DFT results

At the r2SCAN+U level, SrPbV2O6 (space group I4mm) shows a bulk modulus of 61 GPa.